First-principles data

compound  symmetry  functional  result  lab value
orthorhombic Sb₂Se₃  Pnma, No. 62  r²SCAN with independent particles and HSE06's gap, at long wavelengths  long-wave birefringence by independent particles 0.667; long-wave refractive index by independent particles 4.18  refractive index = 5.132 (at 633 nm, crystalline state, ellipsometry)
orthorhombic CuSbS₂  Pnma, No. 62  r²SCAN with independent particles and HSE06's gap, at long wavelengths  long-wave birefringence by independent particles 0.157; long-wave refractive index by independent particles 3.34  -
trigonal ordered InTe₀.₅S₀.₅  P3m1, No. 156  r²SCAN with independent particles and HSE06's gap, at long wavelengths  long-wave birefringence by independent particles 0.087; long-wave refractive index by independent particles 2.67  -
rhombohedral SrSn₃Te₄  R3̄m, No. 166  r²SCAN+rVV10 with independent particles and HSE06's gap, at long wavelengths  long-wave birefringence by independent particles 0.334; long-wave refractive index by independent particles 4.46  -
hexagonal Te₂Se  P6₃mc, No. 186  an independent-particle absorption spectrum (r²SCAN, shifted to G0W0's gap)  long-wave birefringence by independent particles 0.413; spread of the onset of absorption between polarisations 0.12 eV; long-wave refractive index by independent particles 5.46; electronic permittivity by independent particles 29.79; calculated height of the onset of absorption above the band gap 0.07 eV  -
orthorhombic Al₂VO₅  Cmcm, No. 63  r²SCAN+U with independent particles and r²SCAN+U's gap, at long wavelengths  long-wave birefringence by independent particles 0.064; long-wave refractive index by independent particles 2.13  -
orthorhombic BaIn₂Sb₄  Pnma, No. 62  r²SCAN+rVV10 with independent particles and HSE06's gap, at long wavelengths  long-wave birefringence by independent particles 0.952; long-wave refractive index by independent particles 4.48  -
triclinic BaGa₂GeS₆  P1, No. 1  r²SCAN with independent particles and HSE06's gap, at long wavelengths  long-wave birefringence by independent particles 0.050; long-wave refractive index by independent particles 2.31  -
monoclinic Cu₂MgSiTe₃S  Cm, No. 8  r²SCAN with independent particles and HSE06's gap, at long wavelengths  long-wave birefringence by independent particles 0.153; long-wave refractive index by independent particles 2.83  -
monoclinic Cu₂CdGeSe₃S  Cm, No. 8  r²SCAN+rVV10 with independent particles and HSE06's gap, at long wavelengths  long-wave birefringence by independent particles 0.170; long-wave refractive index by independent particles 2.98  -
orthorhombic Cs₂P₂S₆  Immm, No. 71  r²SCAN with independent particles and HSE06's gap, at long wavelengths  long-wave birefringence by independent particles 0.190; long-wave refractive index by independent particles 2.04  -
orthorhombic Sc₂W₃O₁₂  -  r²SCAN with independent particles and HSE06's gap, at long wavelengths  long-wave birefringence by independent particles 0.009; long-wave refractive index by independent particles 1.78  -